Simulation summary

formula & system & method & remark & reaction energy from the separated reactants to the adsorbed products [eV] & reaction energy from the separated reactants to the separated products [eV] \\
\hline
amorphous HfO2 with 6.7 OH per nm² & reaction O-[C3H9Si]* + ZrCp(NMe2)3 → O-Zr(C5H5)(NMe2)2* + [C3H9Si]NMe2 (ZrCp(NMe2)3 = (cyclopentadienyl)tris(dimethylamido)zirconium) at a full inhibitor layer of (dimethylamino)trimethylsilane (bound by SiMe3(NMe2) + H* → SiC3H9* + C2H7N; 2.5 per nm²), less one molecule per cell,, 1.19 nm² cell & optB88-vdW//r2SCAN+rVV10 & not checked against measurements; one patch of a glass that a learned potential made & -1.70 & -0.74 \\